Computed values

HISS gives a (101̄0)-oriented film of Ca₃Mg₃In₂Ga (~14 Å thick, indexed on the ordered crystal's axes) (remark: doubtful) a work function Φ of 3.2 eV.

r2SCAN gives a (110) film of Co2PtNi2 (about 7 Å thick (on the ordered crystal's own axes), with Mn for the outermost Pt) a work function Φ of 4.4 eV.

r2SCAN gives the (101) surface of Ti4IrAu (P4/mmm) (11.6 Å film) a work function Φ of 3.2 eV.

mTASK predicts that Ga substituting for Si in a sheet of SiTe (1 in 18) (remark: doubtful) has a work function Φ of 4.4 eV.

MGGAC predicts that the (010) surface of AuAl (Pnma) (3.5 Å film) has a work function Φ of 4.5 eV.

r2SCAN+rVV10 predicts that a sheet of Ge2Sb4STe7 (Pm) (2 layers) (remark: doubtful) has a work function Φ of 5.6 eV.

HSE06 predicts that the (311) facet of L12 Pt₃Ag (d_slab = 7.1 Å) has a work function Φ of 5.2 eV.

r2SCAN+rVV10 predicts that the (100) facet of Sr₂Ag₂In (C2/c) (d_slab = 10.3 Å) has a work function Φ of 2.6 eV.

PBEsol gives the (100) facet of SrIrGe₃ (I4mm) (d_slab = 13.3 Å) a work function Φ of 3.9 eV.

r2SCAN gives the (110) surface of Pd3CuIn2 (P4/mmm) (9.2 Å film) a work function Φ of 4.6 eV.

MS-PBEl gives the (101) surface of PtCu2 (I41/amd) (10.9 Å film) a work function Φ of 4.9 eV.

r2SCAN+SOC gives the (010) surface of Pt3Si (C2/m) (11.7 Å film) a work function Φ of 5.1 eV.

r2SCAN+SOC gives the (112̄0) facet of Rh₃Cu (P6̄m2) (d_slab = 8.0 Å) a work function Φ of 4.5 eV.

PBEsol predicts that the (110) surface of V2Ru2Ga (Cmcm) (11.9 Å film) has a work function Φ of 3.9 eV.

PBEsol gives the (110) facet of CoPt₃Cu₂ (Pmm2) (d_slab = 6.5 Å) a work function Φ of 5.4 eV.

r2SCAN gives the (101̄1) facet of Y₄SeS₂ (R3̄m) (d_slab = 13.3 Å) a work function Φ of 3.4 eV.

LDA gives the (100) facet of Sc₅GeTe₅ (C2/m) (d_slab = 18.1 Å) a work function Φ of 4.2 eV.

HSE06 gives a (110) film of La3Ag2Zn (about 11 Å thick ({110} on the underlying cubic axes), with Y for the outermost La) a work function Φ of 3.3 eV.

SCAN+rVV10 predicts that the (0001) surface of Pt7Ag2 (P-31m) (20.7 Å film) has a work function Φ of 5.8 eV.

BLYP gives the (010) facet of SrCaAuAl (Amm2) (d_slab = 6.5 Å) a work function Φ of 1.9 eV.

rVV10 gives a sheet of V2CS2 (P-3m1) (3 layers) a work function Φ of 5.7 eV.

PBEsol gives the (101) facet of Ti₂Rh₄Ni₂B (I4/mmm) (d_slab = 4.4 Å) a work function Φ of 5.2 eV.

r2SCAN gives the (001) facet of La₅Ga₂ (C2/c) (d_slab = 8.7 Å) (remark: doubtful: the cells may differ in a second way, such as a distortion that only some of them made, so their differences needn't come from the stated change) a work function Φ of 2.8 eV.

vdW-DF-cx gives the (11-20) surface of RhPt3 (R-3m) (8.2 Å film) a work function Φ of 5.1 eV.